## oxidative addition Co(CO)3(g) + CH3CH2I(g) → Co(C2H5)I(CO)3(g)
transition-state theory with Eckart tunneling on r²SCAN-D4//ωB97X-D3(BJ) results
remark: the same calculation in ωB97M-V missed its lab check on rates; may be far slower at low pressure; backside and radical paths weren't searched
log10 of the rate constant in cm³ molecule⁻¹ s⁻¹ (100 °C, high-pressure limit): -17.2
log10 of the rate constant in cm³ molecule⁻¹ s⁻¹ (200 °C, high-pressure limit): -16.7
log10 of the rate constant in cm³ molecule⁻¹ s⁻¹ (300 °C, high-pressure limit): -16.3
log10 of the rate constant in cm³ molecule⁻¹ s⁻¹ (400 °C, high-pressure limit): -16.0